Simulation summary

r2SCAN+rVV10 predicts that a Zr substitutional on Ge in ordered GeSe0.25S0.75 (P-1, #2) (ordered alloy, Wyckoff position 2i with 2 S and 1 Se neighbors at an average distance of 2.48 Å) (remark: this charge state isn't settled) has a zirconium Bader net charge at a total defect charge of 0 of 1.69 e.

r2SCAN+rVV10 predicts that a top Zr atom (originally bonded to 6 F) carrying 2 H (the surface has 2 F fewer) on non-crystalline ZrF4 (simulation cell with a 1.39 nm² cross-section parallel to the surface) (remark: one site of one small amorphous model) has a Bader charge on Zr of 2.73 e, a summed ligand Bader charge of -1.04 e, an outward relaxation of the Zr atom of -0.45 Å, a minimum Zr-surface bond length of 2.02 Å and a number of remaining Zr–surface bonds of 4.